First-principles data

We ran HSE06-D3(BJ)//r²SCAN+rVV10 on the reaction [C2H3O2]* + Zr(NMe2)4 → NMe2* + [C2H3O2]Zr(NMe2)3 (Zr(NMe2)4 = tetrakis(dimethylamido)zirconium) at a full inhibitor layer of acetic acid (bound by AcOH + OH* → C2H3O2* + H2O; 3.4 per nm²) on amorphous SiO2 with 4.1×10¹⁴ OH/cm² (in-plane cell area 1.45 nm²) (remark: not checked against measurements; one patch of a glass that a learned potential made; the slab has a lower form) and found that its reaction energy (from the separated reactants to the adsorbed products) is -1.46 eV and its reaction energy (from the separated reactants to the separated products) is -0.54 eV.

We ran r²SCAN+rVV10//rev-vdW-DF2 on the surface reaction CH2OH_ads → CH2_ads + OH_ads at the Al/Ni-terminated (110) surface of NiAl (remark: not checked against measurements) and found that its reaction energy (each species adsorbed separately) is -0.64 eV.

When the decomposition of SiF2I* into SiFI* and F* over Si/Ti-terminated TiSi2(131) in the C54 phase (lattice constants ordered a < b < c) is calculated with RPBE//rev-vdW-DF2 (remark: not checked against measurements), the reaction energy (each species adsorbed separately) is -0.63 eV.

When δ-Ni2Si(100) (axes b < a < c), Ni-terminated: cyclo[C(CH2CH3)(SiCl)CHCHCHCH]* → cyclo[C(CH2CH3)(Si)CHCHCHCH]* + Cl* is calculated with r²SCAN+rVV10//rev-vdW-DF2 (remark: not checked against measurements), the reaction energy (each species adsorbed separately) is -0.70 eV.

We ran RPBE//rev-vdW-DF2 on the reaction Ru(PhEt)(chd)* + O* → Ru(cyclo[CH2CHCHCHCHCH])(PhEt)* + OH* on Ru(10-15) (PhEt: ethylbenzene, chd: 1,3-cyclohexadiene) (remark: this method puts whole depositions too far uphill; a bond is so stretched that an adsorbate may be little more than its pieces) and found that its reaction energy (each species adsorbed separately) is 0.37 eV.

When the reaction MoF6 → MoF6* (between the inhibitors) at a full inhibitor layer of butylphosphonic acid (bound by BuPO3H2 → PC4H10O3* + ½ H2; 5.6 per nm²), less one molecule per cell, on pristine (100) surface of TiN (in-plane cell area 1.78 nm²) is calculated with rev-vdW-DF2//r²SCAN+rVV10 (remark: not checked against measurements), the reaction energy (from the separated reactants to the adsorbed products) is -2.25 eV.

We ran r²SCAN+rVV10 on the reaction PhCOOH → C7H5O2* + H* (by C-H scission; PhCOOH = benzoic acid) on clean W(110) surface (in-plane cell area 1.13 nm²) (remark: not checked against measurements) and found that its reaction energy (from the separated reactants to the adsorbed products) is -4.48 eV.

We ran rev-vdW-DF2//r²SCAN+rVV10 on the reaction O-H* + Ru(EtCp)(NC4H4) → O-Ru(EtCp)* + pyrrole (Ru(EtCp)(NC4H4) = (ethylcyclopentadienyl)(pyrrolyl)ruthenium) on Cu2O(100) with 5.6 bridging OH per 100 Å² (model for the native oxide on copper) (in-plane cell area 1.43 nm²) (remark: not checked against measurements) and found that its reaction energy (from the separated reactants to the adsorbed products) is 0.14 eV, its reaction energy (from the separated reactants to the separated products) is 0.28 eV and its desorption energy of the gaseous product is 0.14 eV.

When CCCCC* → CCC* + C2* on Mo(110) is calculated with RPBE//rev-vdW-DF2 (remark: not checked against measurements), the reaction energy (each species adsorbed separately) is -0.88 eV.

When splitting of chemisorbed SiICH3 into adsorbed SiCH3 and an iodine adatom on Si-terminated MoSi2(112) with the tetragonal structure is calculated with r²SCAN+rVV10//rev-vdW-DF2 (remark: not checked against measurements; the surface itself rearranges), the reaction energy (each species adsorbed separately) is -0.39 eV.

We ran r²SCAN+rVV10//rev-vdW-DF2 on *OBO → *BO + *O over Rh(211) (remark: not checked against measurements; the slab's lower magnetic state isn't used) and found that its reaction energy (each species adsorbed separately) is 0.34 eV.

We ran optB88-vdW//rev-vdW-DF2 on the reaction RuO(OH)* → RuO2* + H* on Ru/Si-terminated CsCl-type RuSi(110) (remark: this method puts whole depositions too far uphill; the surface itself rearranges) and found that its reaction energy (each species adsorbed separately) is -0.80 eV.